Within PBEsol ΔSCF on r2SCAN+rVV10 geometries, an Al atom (bonded to 3 H and N, and to O of the surface) of intact adsorbed AlH3(NEtMe2) on α-cristobalite SiO2(101) surface with 4.9 single silanol groups per nm² (coverage 0.61 × 10¹⁴ cm⁻²) (remark: not checked against measurements) is found to have a core-level Al 2p3/2 binding-energy shift (relative to Al bonded to 3 H and N in gaseous AlH3(NEtMe2)) of 0.07 eV.

An Al atom (bonded to 2 C and Cl, and to O of the surface) of intact adsorbed AlMe2Cl on amorphous Al2O3 with 7.2 OH per nm² (coverage 0.90 per nm²) was studied in PBEsol ΔSCF on r2SCAN+rVV10 geometries (remark: not checked against measurements; one small patch, and a learned potential made the glass; the surface is metastable, as it has a lower form; a bond of the surface opens), where its ΔEB(Al 2p3/2) relative to gaseous Me2AlCl (reference Al bound to 2 C and Cl) equals -2.05 eV.

A surface Al atom (bonded to 6 Ru and 4 Al; level with the surface's top heavy atom; one of 8 alike) of pristine RuAl (110) facet was studied in r2SCAN ΔSCF on r2SCAN+rVV10 geometries (remark: its lab check passed, but had no case like this), where its Al 2p3/2 binding energy shift relative to the substrate peak equals 0.09 eV, its Al 2p3/2 initial-state shift vs. the substrate line equals 0.34 eV and its core-hole screening contribution to the Al 2p3/2 BE shift relative to the substrate signal equals -0.25 eV.

An Al atom (bonded to 3 C, and to Si and 2 Ti of the surface) of intact adsorbed AlMe3 on bare C54-TiSi2(001) (coverage 0.64 per nm²) was studied in r2SCAN ΔSCF on r2SCAN+rVV10 geometries (remark: not checked against measurements; the thin slab distorts; the surface is metastable, as it has a lower form; a bond of the surface opens), where its core-level Al 2p3/2 binding-energy shift (relative to Al bonded to 3 C in gaseous AlMe3, after adding the adsorbate-free surface's work function) equals -2.06 eV, its initial-state part of the Al 2p3/2 shift (relative to Al bonded to 3 C in gaseous AlMe3, after adding the adsorbate-free surface's work function) equals 1.07 eV and its final-state (screening) part of the Al 2p3/2 shift (relative to Al bonded to 3 C in gaseous AlMe3, after adding the adsorbate-free surface's work function) equals -3.13 eV.

A surface Al atom (bonded to 6 Ni and 3 Al, and to N of the adsorbate; 0.1 Å above the adsorbate-free surface's top heavy atom) beside intact adsorbed benzotriazole on pristine NiAl (110) facet (coverage 1.08 × 10¹⁴ cm⁻²) was studied in r2SCAN ΔSCF on r2SCAN+rVV10 geometries (remark: its lab check passed, but had no case like this), where its Al 2p3/2 binding energy shift relative to the substrate peak equals 0.40 eV, its Al 2p3/2 initial-state shift vs. the substrate line equals 0.48 eV and its core-hole screening contribution to the Al 2p3/2 BE shift relative to the substrate signal equals -0.08 eV.

Within PBEsol ΔSCF on r2SCAN+rVV10 geometries, a surface Al atom (bonded to 3 N, and to Cl of the adsorbate; 0.1 Å above the adsorbate-free surface's top heavy atom) beside reacted SiMe3Cl (split into C3H9Si (on Al and N) and Cl (on Al)) on bare AlN(10-10) (coverage 1.08 per nm²) (remark: its lab check passed, but had no case like this; other products may be lower) is found to have an Al 2p3/2 binding energy shift relative to the substrate peak of 0.99 eV.

An Al atom (bonded to O and 2 C) of gaseous isopropoxodimethylaluminium (AlMe2(OiPr)) (isolated gas-phase molecule) was studied in PBEsol ΔSCF on r2SCAN+rVV10 geometries (remark: its lab check passed, but lacked some of these elements), where its ΔBE(Al 2p3/2) vs. gas-phase AlCl3 (reference Al bonded to 3 Cl) equals -3.03 eV.